Calculated properties

Crystal; Symmetry; System; Method; Remark; Result
Si5O(AsO4)6 (10-14) surface; #148; against: CdTe; band alignment (HSE06, as a correction to r²SCAN+rVV10); -; "conduction-band discontinuity with respect to CdTe (HSE06 hybrid functional, lowest-energy surface) -0.93 eV; HSE06 valence band offset (hole barrier) from CdTe at the most stable surface 5.22 eV; HSE06 limiting barrier height for carriers from CdTe -0.93 eV"
MnFeCo2; #123; -; r2SCAN; -; net magnetic moment μ 2.3 μB per atom
Al4SiC4; #58; -; r2SCAN; -; ΔHf -0.2 eV atom⁻¹
Pt7AuO15F; #144; -; B3LYP; -; "crystal density 12.02 g/cm³; energy relative to competing phases 189 meV atom⁻¹"
Ca3Ga2P4; C2/c; -; HSE06; -; "computed Eg (direct) 1.78 eV; computed band gap with SOC 1.68 eV"
MgIn3As3Te; #160; -; r²SCAN+rVV10; -; "elastic shear modulus 23 GPa; tensile modulus 61 GPa"
Sc5Hf2B13; #6; -; r2SCAN; -; net magnetic moment μ 0.0 μB per atom
TbCuS2 (102) surface; #14; -; r²SCAN+rVV10; 4f levels left out; E_vac − E_VBM 4.8 eV